Computed values

DFT (r2SCAN) predicts that AuCuNbTi (P4mm, #99) has a resistivity–mean free path product along the worst axis of 49.4 ×10⁻¹⁶ Ω m².
DFT (r2SCAN) gives Y2SnGe2 (Cmmm) a resistivity–mean free path product along the worst axis of 20.7 ×10⁻¹⁶ Ω m².
DFT (r2SCAN) gives Co3Y5 (I4/mcm, #140) a resistivity–mean free path product along the worst axis of 35.1 ×10⁻¹⁶ Ω m² and a transport spin polarization of -7 %.
DFT (r2SCAN) predicts that VNi15In4 (P4/mmm) has a resistivity–mean free path product along the worst axis of 40.5 ×10⁻¹⁶ Ω m² and a transport spin polarization of 25 %.
DFT (r2SCAN) predicts that Nb5Mn4P4 (I4/m) has a resistivity–mean free path product along the worst axis of 28.1 ×10⁻¹⁶ Ω m².
DFT (r2SCAN) gives CInMgSc2 (P4/mmm, #123) a resistivity–mean free path product along the worst axis of 16.7 ×10⁻¹⁶ Ω m².
DFT (r2SCAN) predicts that LaRhPd (Imma) has a resistivity–mean free path product along the worst axis of 18.1 ×10⁻¹⁶ Ω m².
DFT (r2SCAN) gives Ti4Mo3Pd (Pmmm) a resistivity–mean free path product along the worst axis of 11.6 ×10⁻¹⁶ Ω m².
r2SCAN+rVV10 gives AcCuSb2 (P4/nmm) a resistivity–mean free path product along the worst axis of 186 ×10⁻¹⁶ Ω m².
DFT (r2SCAN) gives ordered Hf0.25Zr0.75 (P6_3/mmc, #194) a resistivity–mean free path product along the worst axis of 17.0 ×10⁻¹⁶ Ω m².
DFT (r2SCAN) predicts that NiPd2Ti (P4/mmm, #123) has a resistivity–mean free path product along the worst axis of 33.8 ×10⁻¹⁶ Ω m².
DFT (r2SCAN) gives Ga2In2Sn (C2/m, #12) a resistivity–mean free path product along the worst axis of 11.6 ×10⁻¹⁶ Ω m².
DFT (r2SCAN) gives Pd3SbSn (Cm, #8) a resistivity–mean free path product along the worst axis of 20.7 ×10⁻¹⁶ Ω m².
DFT (r2SCAN) gives TiSb2 (C2/m) a resistivity–mean free path product along the worst axis of 24.9 ×10⁻¹⁶ Ω m².
DFT (r2SCAN) gives HfNbRu2 (Pmma, #51) a resistivity–mean free path product along the worst axis of 31.9 ×10⁻¹⁶ Ω m² and a transport spin polarization of 1 %.
DFT (r2SCAN) predicts that Mg4IrIn3 (P4/mmm) has a resistivity–mean free path product along the worst axis of 12.7 ×10⁻¹⁶ Ω m².